Calculated properties

Calculations on an In atom (bonded to 6 O; to 5 O without the defect; 2.51 Å from the defect) at interstitial H (charge +1; as a hydroxyl; nearest metals Ga at 2.4 Å, Zn at 2.5 Å, In at 2.5 Å, Zn at 2.7 Å and In at 2.7 Å) in a-InGaZnO (In:Ga:Zn = 4:2:3) with LAK on r²SCAN geometries (remark: such values missed their lab check, which had only other elements; a learned potential made the glass) yield a ¹¹⁵In C_Q of -286 MHz.

With LAK on r²SCAN geometries, we obtain for an In atom (bonded to 5 O and 1 H; to 6 O without the defect; 1.90 Å from the defect) at an O vacancy holding one H (charge +1; as H on metal; the missing O was bonded to 2 In and 1 Ga; nearest metals In at 2.0 Å, In at 2.2 Å, Ga at 2.9 Å, In at 3.3 Å and In at 3.9 Å) in a-InGaZnO (In:Ga:Zn = 4:1:1) (remark: such values missed their lab check, which had only other elements; a learned potential made the glass; includes a lasting rearrangement of the glass) a ¹¹⁵In C_Q of -159 MHz.